* Ga3RuTm (Pm-3m): r2SCAN N(E_F) divided by the mean N(E) on the emptier side 0.87, mean DOS on the emptier side of the Fermi level 0.35 per eV per atom
* Ta2MoOs (Fm-3m): r2SCAN N(E_F) divided by the mean N(E) on the emptier side 0.43, mean DOS on the emptier side of the Fermi level 0.58 per eV per atom
* B2 RhAl (Pm-3m): r2SCAN N(E_F) divided by the mean N(E) on the emptier side 1.22, mean DOS on the emptier side of the Fermi level 0.18 per eV per atom
* GaRu2V (P4/mmm): r2SCAN N(E_F) divided by the mean N(E) on the emptier side 0.87, mean DOS on the emptier side of the Fermi level 0.54 per eV per atom
* MoOsTaV (F-43m): r2SCAN N(E_F) divided by the mean N(E) on the emptier side 0.44, mean DOS on the emptier side of the Fermi level 0.62 per eV per atom